At the r²SCAN level, Au4Cu4Pd5 in I4/m, tetragonal shows a copper electric field gradient (Vzz) of -0.69 ×10²¹ V/m², a ηQ(Cu) of 0.99, a magnitude of the Cu quadrupole coupling constant of 3.65 MHz and a maximum copper nuclear quadrupole resonance (NQR) frequency of 2.10 MHz.
At the r²SCAN level, Y2CoNi3Ga4 in P-4m2 shows a dNN(Ni–Ga) of 2.34 Å, a dNN(Co–Ga) of 2.37 Å and a dNN(Y–Co) of 3.08 Å.
According to r²SCAN, LaIrAl3 in I4mm has a ρλ along the worst axis of 24.1 ×10⁻¹⁶ Ω m².
According to r²SCAN, Pt2MoTa in P4/mmm, tetragonal has a reflectance at 450 nm of 62 %, a reflectance at 550 nm of 60 %, a reflectance at 633 nm of 59 % and a reflectance at 650 nm of 59 %.
At the r²SCAN+rVV10 level, C10H15N3O5 in P2_1, monoclinic shows an electron effective mass perpendicular to the bc plane of 4.8 m_e.
According to r²SCAN+rVV10, AgP2F12 in P-1, triclinic has a V/N of 11.8 Å3/atom.
According to r²SCAN, LaMg3Zn2 in C2/m has an Im ε_inter at ħω = 0.5 eV of 86, an Im ε_inter at ħω = 0.75 eV of 52, an Im ε_inter at ħω = 1 eV of 33, an Im ε_inter at ħω = 1.25 eV of 26, an Im ε_inter at ħω = 1.5 eV of 23 and an Im ε_inter at ħω = 2 eV of 21.
According to r²SCAN, Pd3Nb2 in I4/mmm, tetragonal has an ωp of 5.51 eV, a r.m.s. Fermi speed of 5.67 ×10⁵ m/s, a ρλ of 9.91 ×10⁻¹⁶ Ω m², a minimum plasma frequency of 4.29 eV, a plasma frequency along the direction where it is highest of 6.03 eV and a ρ × λ (best axis) of 8.42 ×10⁻¹⁶ Ω m².
According to r²SCAN, AuYSi in P6_3/mmc, hexagonal has an ωp of 3.57 eV, a r.m.s. Fermi speed of 4.65 ×10⁵ m/s, a ρλ of 21.2 ×10⁻¹⁶ Ω m², a minimum plasma frequency of 3.05 eV, a plasma frequency along the direction where it is highest of 3.80 eV and a ρ × λ (best axis) of 20.5 ×10⁻¹⁶ Ω m².
At the r²SCAN+rVV10 level, SnIn4S4 in Pa-3, cubic shows a ΔHf of -0.65 eV/atom.
At the HSE level, NpRbS2 in R-3m, rhombohedral shows a calculated electronic band gap of 1.10 eV.
According to r²SCAN, AgCuZrMg in F-43m, cubic has a V/N of 17.5 Å3/atom.
At the r²SCAN level, ZnIrCa in C2/m, monoclinic shows a bare Drude plasma energy of 2.55 eV, a minimum unscreened plasma energy over polarizations of 1.91 eV, a lowest plasmon energy of 11.99 eV, a solar absorptance of an opaque sample of 49 %, a visible light transmittance of a 10 nm film of 22 % and a hyperbolic window width of 0.00 eV.
According to r²SCAN, MoAmO6 in P2_1/c, monoclinic has a ΔHf of -2.13 eV/atom.
According to r²SCAN, ZnV3N in Cmcm, orthorhombic has a V 3d PDOS per atom integrated over occupied states of 3.9, a centroid of the occupied V 3d PDOS (EF = 0) of -2.01 eV, a Zn 3d PDOS per atom integrated over occupied states of 9.9, a centroid of the occupied Zn 3d PDOS (EF = 0) of -7.42 eV, a N 2p PDOS per atom integrated over occupied states of 4.1 and a centroid of the occupied N 2p PDOS (EF = 0) of -6.27 eV.
According to r²SCAN, IrYLaO6 in P-31c, trigonal has an electron band mass of 1.50 m_e.
At the r²SCAN level, BaAlSi in Pnma shows a V/N of 27.7 Å3/atom.
According to r²SCAN, CsEuS2O8 in P-3, trigonal has an onset of opposite-spin states below the top of the valence band of 0.25 eV and an opposite-spin conduction band edge above the CBM of 3.98 eV.
At the r²SCAN level, IrBa3N3 in P6_3/m, hexagonal shows an Ir-projected spin moment magnitude from a calculation with spin-orbit coupling of 0.17 μB.
According to r²SCAN, Co8YLa3P8 in P4/mmm, tetragonal has a V/N of 15.4 Å3/atom.
According to r²SCAN, SnPdNiLaAs in P4/nmm, tetragonal has an ωp of 3.59 eV, a r.m.s. Fermi speed of 4.49 ×10⁵ m/s, a ρλ of 19.6 ×10⁻¹⁶ Ω m², a minimum plasma frequency of 1.68 eV, a plasma frequency along the direction where it is highest of 4.23 eV and a ρ × λ (best axis) of 14.3 ×10⁻¹⁶ Ω m².
According to r²SCAN, GaAg3Mg2 in P2/m, monoclinic has a ΔHf of -0.13 eV/atom.
At the r²SCAN+rVV10 level, BiPbKBr6 in P-31c, trigonal shows a potassium electric field gradient (Vzz) of 0.182 ×10²¹ V/m², a ηQ(K) of 0.00, a magnitude of the K quadrupole coupling constant of 0.266 MHz, a maximum potassium nuclear quadrupole resonance (NQR) frequency of 0.133 MHz, a lead electric field gradient (Vzz) of 3.06 ×10²¹ V/m² and a ηQ(Pb) of 0.00.
At the r²SCAN level, RhZr3Se in Cmcm, orthorhombic shows a dNN(Zr–Se) of 2.61 Å and a dNN(Zr–Rh) of 2.69 Å.
According to r²SCAN, VLa2N2 in C2/m, monoclinic has a La 5d PDOS per atom integrated over occupied states of 1.9, a centroid of the occupied La 5d PDOS (EF = 0) of -2.35 eV, a La 4f PDOS per atom integrated over occupied states of 0.2, a centroid of the occupied La 4f PDOS (EF = 0) of -2.23 eV, a V 3d PDOS per atom integrated over occupied states of 3.5 and a centroid of the occupied V 3d PDOS (EF = 0) of -2.38 eV.
According to r²SCAN+rVV10, CsAgBaBr4 in P21/m has an average net Bader charge per Cs atom of 0.86 e, an average net Bader charge per Ag atom of 0.39 e, an average net Bader charge per Ba atom of 1.56 e and an average net Bader charge per Br atom of -0.70 e.
According to r²SCAN + SOC, Al14Mg3O24 in Cm, monoclinic has a valence-band spin splitting Δv of 0.00 meV and a spin-splitting energy ΔE (CB) of 0.00 meV.
At the r²SCAN level, MnCuBaS3 in Cmcm, orthorhombic shows a Cu local moment of -0.11 μB and a Mn local moment of 4.01 μB.
At the r²SCAN+rVV10 level, C8H12CuN6O6S2 in P2_1/c, monoclinic shows an average net Bader charge per Cu atom of 1.17 e, an average net Bader charge per C atom of 0.24 e, an average net Bader charge per O atom of -0.55 e, an average net Bader charge per N atom of -0.23 e, an average net Bader charge per H atom of 0.07 e and an average net Bader charge per S atom of 0.36 e.
According to r²SCAN+rVV10, Ca6Ag2NS in P21/c has an average atomic basin volume of calcium from Bader analysis of 16.1 Å³, an average atomic basin volume of silver from Bader analysis of 53.2 Å³, an average atomic basin volume of nitrogen from Bader analysis of 21.3 Å³ and an average atomic basin volume of sulfur from Bader analysis of 32.5 Å³.
According to r²SCAN+rVV10, C16H28N2O5S in P1, triclinic has an electron band mass of 5.90 m_e.
At the r²SCAN+rVV10 level, TiInAg3Se4 in P-43m, cubic shows a dNN(Ti–Se) of 2.44 Å, a dNN(Ag–Se) of 2.64 Å and a dNN(In–Se) of 3.01 Å.